Calculated properties

- Sr3HfFe2O9 in P-3m1, neutral Fe vacancy (V_Fe), 45-atom host supercell, chemical potentials taken from the elemental phases: HSE (remark: doubtful: it includes the strain energy of another functional's geometry) defect formation energy 9.35 eV
- ScHfCu in I4mm, neutral Hf-on-Sc antisite defect (Hf_Sc), 27-atom host supercell, chemical potentials taken from the elemental phases: r²SCAN defect formation energy -0.17 eV
- NiCu2In in P4/mmm, neutral Cu-on-Ni antisite defect (Cu_Ni), 32-atom host supercell, chemical potentials taken from the elemental phases: GGA-PBEsol defect formation energy 0.28 eV
- Ba2InO3Br in P4/nmm, neutral O vacancy (V_O) (next to 2 In), 28-atom host supercell, chemical potentials taken from the elemental phases: r2SCAN+D3(BJ)-ATM defect formation energy 4.44 eV
- Sc8Si3Te4Se in R-3m, neutral Te vacancy (V_Te) (site 1 of 2), 32-atom host supercell, chemical potentials taken from the elemental phases: HSE (remark: doubtful: it includes the strain energy of another functional's geometry) defect formation energy 3.83 eV
- Al6N2P3As in Cm, neutral Li in an interstitial position (Li_i), 36-atom host supercell, chemical potentials taken from the elemental phases: PET-MAD-S 1.6 (machine-learned potential) defect formation energy -0.40 eV
- Cd6STe5 in C222, neutral S-on-Te antisite (site 1 of 3), 24-atom cell, from the pure elements: GGA-PBEsol (remark: doubtful: it relaxed to a cell whose proportions differ from the given one's by over 8%) defect formation energy -0.26 eV
- Hf3Co4Si4 in Immm, neutral Co-on-Hf antisite defect (Co_Hf) (6-fold site), 33-atom host supercell, chemical potentials taken from the elemental phases: MACE-MPA-0 (machine-learned potential) defect formation energy 3.22 eV